DFT results

| crystal | system | functional | remark | quadrupole coupling C_Q of ⁷¹Ga [MHz] | field-gradient asymmetry η |
|---|---|---|---|---|---|
| a-InGaZnO₄ | Ga atom (bonded to 5 O; 3.37 Å from the defect) at an O vacancy (charge +2; the missing O was bonded to 2 In and 1 Zn; nearest metals Zn at 2.1 Å, In at 2.2 Å, In at 2.4 Å, Ga at 3.1 Å and Ga at 3.4 Å) | DFT-r2SCAN | such values missed their lab check; a learned potential made the glass; the sign means little, as η is near 1 | -10.3 | 0.99 |